Computed values

Calculations on Na4Pu3AsS8 in R-3m with DFT-r2SCAN yield a plutonium site moment of 4.72 Bohr magnetons and an arsenic site moment of 0.04 Bohr magnetons.
With r2SCAN+rVV10, we obtain for BiYCa in No. 139 an yttrium site moment of 0.39 Bohr magnetons.